1. Pt-Pd-Ni compound PtPd2Ni4 [R3m, no. 160]: EAM (force field) shear modulus (VRH average) 53.84 GPa, VRH Young's modulus 145.4 GPa, elastic stiffness constant C11 251.2 GPa, elastic stiffness constant C12 128.4 GPa, elastic stiffness constant C13 109.3 GPa, elastic stiffness constant C33 265.5 GPa
2. InSnTe [R-3m]: PET-OMAD-S+D3(BJ) (machine-learned potential) shear modulus (VRH average) 14.29 GPa, VRH Young's modulus 37.49 GPa, elastic stiffness constant C11 53.66 GPa, elastic stiffness constant C12 23.77 GPa, elastic stiffness constant C13 21.88 GPa, elastic stiffness constant C33 55.90 GPa
3. CHfNNb [P3m1, no. 156]: PET-MAD-S 1.6 (machine-learned potential) shear modulus (VRH average) 165.4 GPa, VRH Young's modulus 406.0 GPa, elastic stiffness constant C11 469.7 GPa, elastic stiffness constant C12 128.1 GPa, elastic stiffness constant C13 122.0 GPa, elastic stiffness constant C33 556.0 GPa
4. titanium indium sulfide Ti3InS6 [R-3, no. 148]: MACE-MPA-0 (machine-learned potential) shear modulus (VRH average) 19.50 GPa, VRH Young's modulus 44.52 GPa, elastic stiffness constant C11 110.2 GPa, elastic stiffness constant C12 23.14 GPa, elastic stiffness constant C13 -0.36 GPa, elastic stiffness constant C33 12.65 GPa
5. Fe-Ni-Pt compound Fe4NiPt3 [I4/mmm, no. 139]: EAM (force field) shear modulus (VRH average) 49.47 GPa, VRH Young's modulus 136.4 GPa, highest Γ-point phonon frequency of the simulation cell 248.2 cm-1, mixing enthalpy with respect to P4/mmm FePt and P4/mmm FeNi -5.269 meV per atom, Poisson's ratio ν_H in the Hill approximation 0.379, aggregate compressional wave velocity V_P 4.160 km s⁻¹
6. zirconium platinum silicide ZrPtSi2 [Cmcm, no. 63]: MACE-MPA-0 (machine-learned potential) shear modulus (VRH average) 46.74 GPa, VRH Young's modulus 127.5 GPa, Poisson's ratio ν_H in the Hill approximation 0.364, aggregate compressional wave velocity V_P 5.048 km s⁻¹, polycrystalline transverse sound velocity 2.335 km s⁻¹, Debye temperature Θ_D from the average sound velocity 307.1 K
7. Ti-V-Co-Al compound TiVCoAl [F-43m, no. 216]: PBEsol shear modulus (VRH average) 95.05 GPa, VRH Young's modulus 239.2 GPa, elastic stiffness constant C11 272.9 GPa, elastic stiffness constant C12 110.9 GPa, elastic stiffness constant C44 105.8 GPa, max. atomic spin moment m_s 2.110 μ_B
8. AsPN2F4 [Cm]: rVV10 shear modulus (VRH average) 7.25 GPa, VRH Young's modulus 19.10 GPa, highest Γ-point phonon frequency of the simulation cell 1130 cm-1, mixing enthalpy with respect to Cmc21 PNF2 and Cmc21 AsNF2 10.97 meV per atom, Poisson's ratio ν_H in the Hill approximation 0.317
9. Ni-Pd-Au-Zn compound NiPd3Au2Zn2 [Fmmm, no. 69]: SevenNet-l3i5 (machine-learned potential) shear modulus (VRH average) 42.74 GPa, VRH Young's modulus 117.3 GPa, highest Γ-point phonon frequency of the simulation cell 218.7 cm-1, Poisson's ratio ν_H in the Hill approximation 0.372, aggregate compressional wave velocity V_P 4.122 km s⁻¹, polycrystalline transverse sound velocity 1.863 km s⁻¹
10. Ga7N4P3 [R3m, no. 160]: PET-OMAD-S (machine-learned potential) shear modulus (VRH average) 57.06 GPa, VRH Young's modulus 147.1 GPa, elastic stiffness constant C11 188.8 GPa, elastic stiffness constant C12 74.20 GPa, elastic stiffness constant C13 66.81 GPa, elastic stiffness constant C33 257.1 GPa
11. calcium lanthanum palladium germanide CaLaPd4Ge2 [P-6m2, no. 187]: PET-OMat-S (machine-learned potential) shear modulus (VRH average) 26.71 GPa, VRH Young's modulus 71.19 GPa, elastic stiffness constant C11 131.5 GPa, elastic stiffness constant C12 73.45 GPa, elastic stiffness constant C13 44.62 GPa, elastic stiffness constant C33 81.83 GPa
12. In4Al4AsP5Sb2 [P1]: PBEsol shear modulus (VRH average) 32.87 GPa, VRH Young's modulus 84.44 GPa, highest Γ-point phonon frequency of the simulation cell 419.6 cm-1, mixing enthalpy with respect to Cm In2Al2P3Sb and Cm In2Al2As3Sb 5.175 meV per atom, Poisson's ratio ν_H in the Hill approximation 0.284, theoretical Vickers hardness (H_v, empirical model) 4.964 GPa
13. NbRb3Se2Te2 [Fmm2, no. 42]: HISS shear modulus (VRH average) 4.95 GPa, VRH Young's modulus 13.15 GPa, Poisson's ratio ν_H in the Hill approximation 0.329, aggregate compressional wave velocity V_P 2.230 km s⁻¹, polycrystalline transverse sound velocity 1.127 km s⁻¹, Debye temperature Θ_D from the average sound velocity 109.4 K
14. V3AlN [Cmcm]: MACE-MPA-0 (machine-learned potential) shear modulus (VRH average) 67.79 GPa, VRH Young's modulus 183.2 GPa, Poisson's ratio ν_H in the Hill approximation 0.351, aggregate compressional wave velocity V_P 7.471 km s⁻¹, polycrystalline transverse sound velocity 3.575 km s⁻¹, Debye temperature Θ_D from the average sound velocity 520.9 K
15. Hf-Zn compound Hf6Zn7 [R-3m, no. 166]: SevenNet-0 (machine-learned potential) shear modulus (VRH average) 25.88 GPa, VRH Young's modulus 71.35 GPa, elastic stiffness constant C11 146.4 GPa, elastic stiffness constant C12 95.18 GPa, elastic stiffness constant C13 73.10 GPa, elastic stiffness constant C33 118.9 GPa
16. Mn-Fe-Co-Ni compound Mn3Fe6Co2Ni4 [P-1, no. 2]: MEAM (force field) shear modulus (VRH average) 57.10 GPa, VRH Young's modulus 154.5 GPa, highest Γ-point phonon frequency of the simulation cell 282.0 cm-1, mixing enthalpy with respect to R-3m MnFe2Co2 and R-3m MnFe2Ni2 -3.159 meV per atom, Poisson's ratio ν_H in the Hill approximation 0.353, aggregate compressional wave velocity V_P 5.560 km s⁻¹
17. rubidium calcium zinc selenide Rb2CaZn2Se4 [C2/m, no. 12]: PBEsol shear modulus (VRH average) 16.99 GPa, VRH Young's modulus 42.37 GPa, Poisson's ratio ν_H in the Hill approximation 0.247, aggregate compressional wave velocity V_P 3.365 km s⁻¹, polycrystalline transverse sound velocity 1.952 km s⁻¹
18. yttrium scandium aluminum nitride YSc3Al2N6 [Pm, no. 6]: PET-MAD-S 1.6 (machine-learned potential) shear modulus (VRH average) 96.01 GPa, VRH Young's modulus 235.1 GPa, highest Γ-point phonon frequency of the simulation cell 751.0 cm-1, mixing enthalpy with respect to P2/m YSc5N6 and P2/m YAl5N6 77.02 meV per atom, Poisson's ratio ν_H in the Hill approximation 0.224, aggregate compressional wave velocity V_P 7.900 km s⁻¹
19. TaNbW4 [P-3m1]: MACE-MPA-0 (machine-learned potential) shear modulus (VRH average) 116.2 GPa, VRH Young's modulus 311.4 GPa, elastic stiffness constant C11 470.4 GPa, elastic stiffness constant C12 235.3 GPa, elastic stiffness constant C13 267.1 GPa, elastic stiffness constant C33 444.2 GPa
20. lutetium cobalt hydride LuCoH3 [Cmcm, no. 63]: MACE-MPA-0 (machine-learned potential) shear modulus (VRH average) 70.53 GPa, VRH Young's modulus 176.6 GPa, Poisson's ratio ν_H in the Hill approximation 0.252, aggregate compressional wave velocity V_P 4.788 km s⁻¹, polycrystalline transverse sound velocity 2.756 km s⁻¹, Debye temperature Θ_D from the average sound velocity 446.9 K
21. Y5Sc3As2P6 [R-3m]: PBEsol shear modulus (VRH average) 59.75 GPa, VRH Young's modulus 147.7 GPa, elastic stiffness constant C11 168.6 GPa, elastic stiffness constant C12 47.22 GPa, elastic stiffness constant C13 63.95 GPa, elastic stiffness constant C33 150.9 GPa
22. Cd2Hg2SSe3 [P3m1]: Stillinger-Weber (force field) shear modulus (VRH average) 26.17 GPa, VRH Young's modulus 67.90 GPa, elastic stiffness constant C11 93.45 GPa, elastic stiffness constant C12 39.80 GPa, elastic stiffness constant C13 35.11 GPa, elastic stiffness constant C33 95.92 GPa
23. CuCo3Al2 [P4/mmm]: PET-OMat-S (machine-learned potential) shear modulus (VRH average) 93.08 GPa, VRH Young's modulus 236.5 GPa, elastic stiffness constant C11 236.8 GPa, elastic stiffness constant C12 141.4 GPa, elastic stiffness constant C13 135.2 GPa, elastic stiffness constant C33 249.5 GPa
24. Rh-Pt-Al compound RhPtAl2 [P4/mmm, no. 123]: MACE-MPA-0 (machine-learned potential) shear modulus (VRH average) 72.12 GPa, VRH Young's modulus 193.3 GPa, Poisson's ratio ν_H in the Hill approximation 0.340, aggregate compressional wave velocity V_P 5.361 km s⁻¹, polycrystalline transverse sound velocity 2.640 km s⁻¹, Debye temperature Θ_D from the average sound velocity 365.1 K